Calculated properties

| crystal | case | theory | remark | result |
|---|---|---|---|---|
| densified a-SiO₂ | reaction Si-O + HF → Si-F + H-O of one molecule with one Si-O bond, at one 1.63 Å bond picked as typical, with the attacked Si bonded to 4 O, and the leaving O to 2 Si at an angle of 131° to the bond | transition-state theory on r2SCAN+rVV10 | not checked against measurements; the glass is a bond-switching model; may be several orders of magnitude too high; the highest of 2 saddles; no tunnelling or back reaction | log10(k/s⁻¹) at 25 °C, with the molecule already next to the bond -10.3; log10 of the reaction rate per bond in s⁻¹ at 25 °C, in equilibrium with the gas at 1 bar -11.3 |
| one excess H2O in molecular or dissociated (2 OH) form in a-InGaZnO₄ with its density lowered to 5.24 g/cm³ | at a site beside a void where it rests at charge 0 as two hydroxyls, with O bonded to Zn at 2.04 Å, In at 2.21 Å, Zn at 2.27 Å, and O bonded to Zn at 1.98 Å, In at 2.15 Å, Fermi level at the conduction band minimum, against water vapour | hybrid DFT (HSE06) | a learned potential made the glass; not checked against measurements, and a related check on crystals missed; without dispersion; one site in one model | defect formation energy E^f[X^q] for q = 0 -1.23 eV |
| 2H-WS2 (P63/mmc) with Cl on 1% of the S sites (3.7×10²⁰ cm⁻³) | bulk layered crystal, periodic array of neutral dopants, at the undoped r2SCAN+rVV10 lattice, no spin-orbit coupling | r2SCAN on r2SCAN+rVV10 geometries | not checked against measurements; its carriers are neither clearly free nor bound; the conduction band edge is ill-defined | ΔE of the lowest split CBM level (doped minus undoped) -0.079 eV; unfolding weight of the lowest-energy CBM sublevel 72 %; shift with doping of the next-to-lowest level of the split conduction band minimum (CBM) 0.026 eV; Bloch spectral weight of the next-to-lowest level of the split CB edge 12 %; change in energy on doping of the third-lowest component of the split conduction band edge 0.073 eV; spectral weight of the third-lowest level into which the conduction band edge splits 8 % |
| zinc blende Al0.83Sc0.17N with Ga on 8.33% of the cation sites | stress-free, one quasi-random Al36Sc8Ga4N48 cell | r2SCAN+rVV10 | - | effective coordination number of Al 4.0; average length of bonds to Al 1.901 Å; effective coordination number of Sc 4.0; average length of bonds to Sc 2.061 Å; effective coordination number of Ga 4.0; average length of bonds to Ga 1.956 Å |
| gas-phase electron-impact dissociative ionization SiClI₃ + e⁻ → I⁺ + SiClI₂ + 2e⁻ | - | B2GP-PLYP-D3(BJ)//ωB97X-D3(BJ) | not checked against measurements | thermodynamic energy threshold E_thr at 0 K 13.15 eV |
| hydroxylated α-Al2O3(0001), with 15.3 bridging OH per nm² | band of the C-C stretch of CH bonded to two C (mixed with the antisymmetric deformation of CH3 bonded to C; the lower in wavenumber of 2 such; one mode per cell) at the reacting site after the step O-H* + Hf(MeCp)2Me(OMe) → O-Hf(MeCp)2(OMe)* + CH4, 1.4 nm² cell | DFT-PBEsol | the product may have lower forms | ⟨d⟩ of the stretching bonds 1.398 Å |
| amorphous HfO2 with 6.7 OH per nm², after replacing 0.8 OH per nm² by Br | 1.20 nm² cell | r2SCAN+rVV10 | one patch of a glass that a learned potential made | mean Bader charge of added Br bonded to 1 Hf -0.71 e; mean length of the Br-Hf bonds formed by added Br with Hf coordination number 1 2.687 Å |
| zincite (zinc monoxide) | H_O, charge +1 | hybrid DFT (HSE06) | rough, as an atom is too loosely held to be harmonic | on-site force constant of H along the softest direction 1.8 eV/Å²; middle eigenvalue of the on-site force-constant matrix of H 2.5 eV/Å²; maximum principal value of the onsite force-constant tensor Φii of the hydrogen atom 2.5 eV/Å² |